Simulation summary

EAM (force field) gives CoAgAl5 (R3m, #160) (remark: doubtful: it relaxed to a cell whose proportions differ from the given one's by over 8%) a VRH shear modulus G of 34.62 GPa, an E_VRH of 92.63 GPa, an elastic tensor component C11 of 164.2 GPa, an elastic tensor component C12 of 80.81 GPa, an elastic tensor component C13 of 66.28 GPa and an elastic tensor component C33 of 117.9 GPa.
r2SCAN gives Cd3Be2Se5 (Imm2) a VRH shear modulus G of 24.69 GPa, an E_VRH of 65.25 GPa, a VRH Poisson's ratio of 0.321, a longitudinal sound velocity vl (polycrystalline) of 4.214 km/s and a transverse sound velocity vt of the polycrystalline aggregate of 2.163 km/s.